{"compound": "ordered zincblende Si0.5Ge0.5", "system": "silver diffusing interstitially, q = +1", "method": "RPA+ on r2SCAN's orbitals", "3D migration barrier [eV]": 0.40}
{"compound": "Al2O3", "system": "N migration by the vacancy mechanism, corundum, on O's site, paired with a vacancy of O, charge +1", "method": "CCSD(T) embedded in RPA+", "remark": "this method missed its lab check", "3D migration barrier [eV]": 2.74}
{"compound": "zincblende ZnTe", "system": "tin diffusing interstitially, q = 0", "method": "HSE06 hybrid DFT", "remark": "this method missed its lab check", "3D migration barrier [eV]": 0.42}
{"compound": "bixbyite In2O3", "system": "vacancy-mediated oxygen self-diffusion, q = +2", "method": "CCSD(T) embedded in RPA+", "remark": "not checked against measurements", "migration barrier for a second-nearest-neighbor hop of 2.83 Å [eV]": 1.22}
{"compound": "diamond-cubic Si", "space_group": "No. 227", "system": "boron diffusing interstitially, q = -1", "method": "r2SCAN meta-GGA", "3D migration barrier [eV]": 0.56}
{"compound": "Ga2O3", "system": "In migration by the interstitial mechanism, β-phase, charge +3", "method": "r2SCAN meta-GGA", "remark": "In r2SCAN a form with the displaced host atom further from the guest, or the host further rearranged, lies up to 0.2 eV below the lowest compact form; this method missed its lab check", "migration energy Em parallel to [0 1 0] [eV]": 0.99}
{"compound": "hexagonal BN", "system": "zinc diffusing interstitially, q = 0", "method": "RPA+ on HSE06's orbitals", "remark": "this method missed its lab check", "barrier height for (0 0 1) in-plane migration [eV]": 0.08}
{"compound": "rutile GeO2", "system": "sodium diffusing interstitially, q = +1", "method": "HSE06 hybrid DFT", "remark": "this method missed its lab check", "migration energy Em parallel to [0 0 1] [eV]": 0.21}
{"compound": "wurtzite ZnO", "system": "vacancy-mediated indium diffusion on the zinc sublattice, q = -1", "method": "r2SCAN meta-GGA", "remark": "this method missed its lab check", "barrier height for (0 0 1) in-plane migration [eV]": 1.16}
{"compound": "wurtzite AlN", "space_group": "No. 186", "system": "chromium diffusing interstitially, q = +3, unpaired electrons: 3", "method": "r2SCAN meta-GGA", "migration energy for two-dimensional diffusion in the (0 0 1) plane [eV]": 2.41, "activation barrier for 3D migration (upper bound) [eV]": 2.64}
{"compound": "RbCl", "system": "Rb migration by the vacancy mechanism, rock-salt, charge -1", "method": "RPA+ on HSE06's orbitals", "single-hop diffusion barrier at the shortest hop distance of 4.68 Å [eV]": 0.69}
{"compound": "GaP", "system": "Pt migration by the interstitial mechanism, zinc-blende, charge 0", "method": "HSE06 hybrid DFT", "3D migration barrier [eV]": 0.76}
{"compound": "rutile TiO2", "system": "gold diffusing interstitially, q = +1", "method": "HSE06 hybrid DFT", "remark": "this method missed its lab check", "migration energy Em parallel to [0 0 1] [eV]": 0.72}
{"compound": "HfO2", "system": "Br migration by the interstitial mechanism, monoclinic, charge +1", "method": "RPA+ on r2SCAN's orbitals", "remark": "this method missed its lab check", "barrier height for (1 0 0) in-plane migration [eV]": 1.78}
{"compound": "fluorite-type CaF2", "space_group": "No. 225", "system": "vacancy-mediated gallium diffusion on the calcium sublattice, q = -1", "method": "r2SCAN meta-GGA", "3D migration barrier [eV]": 1.66}
{"compound": "rhombohedral AlLaO3", "space_group": "No. 167", "system": "silicon diffusing interstitially, q = 0", "method": "HSE06 hybrid DFT", "remark": "r2SCAN's barrier changed by -0.34 eV from the smaller supercell to the larger, so it may not be converged in the cell's size", "3D migration barrier [eV]": 1.20}
{"compound": "triclinic W2La2O9", "system": "vacancy-mediated lanthanum self-diffusion, ion charge: 3, path: the easiest", "method": "r2SCAN on a learned potential's paths", "migration energy barrier [eV]": 3.03}
{"compound": "rocksalt MgO", "space_group": "No. 225", "system": "vacancy-mediated fluorine diffusion on the oxygen sublattice, q = +3", "method": "HSE06 hybrid DFT", "remark": "The guest and the vacancy have formal charges of one sign, so they may repel, and be kept together only by the definition", "3D migration barrier [eV]": 1.52, "energy of the highest-lying transition state in which the impurity atom moves [eV]": 1.25}
{"compound": "α-quartz SiO2", "space_group": "No. 154", "system": "gallium diffusing interstitially, q = +3", "method": "r2SCAN meta-GGA", "E_mig along [0 0 1] [eV]": 0.11, "activation barrier for 3D migration (upper bound) [eV]": 1.60}
{"compound": "ZrO2", "system": "C migration by the interstitial mechanism, monoclinic, charge -2", "method": "RPA+ on r2SCAN's orbitals", "remark": "this method missed its lab check", "barrier height for (1 0 0) in-plane migration [eV]": 1.98}
{"compound": "rutile SnO2", "space_group": "No. 136", "system": "magnesium diffusing interstitially, q = +2", "method": "r2SCAN meta-GGA", "E_mig along [0 0 1] [eV]": 0.32, "activation barrier for 3D migration (upper bound) [eV]": 2.38}
{"compound": "La2O3", "space_group": "P-3m1", "system": "Ga migration by the vacancy mechanism, hexagonal, on La's site, paired with a vacancy of La, charge -3", "method": "HSE06 hybrid DFT", "migration energy for two-dimensional diffusion in the (0 0 1) plane [eV]": 1.49, "energy of the highest-lying transition state in which the impurity atom moves [eV]": 1.01}
{"compound": "rhombohedral YOF", "space_group": "No. 166", "system": "platinum diffusing interstitially, q = 0", "method": "r2SCAN meta-GGA", "migration energy for two-dimensional diffusion in the (0 0 1) plane [eV]": 1.50, "activation barrier for 3D migration (upper bound) [eV]": 1.94}
{"compound": "zincblende BAs", "system": "vacancy-mediated silicon diffusion on the boron sublattice, q = -2", "method": "r2SCAN meta-GGA", "remark": "this method missed its lab check", "3D migration barrier [eV]": 3.70}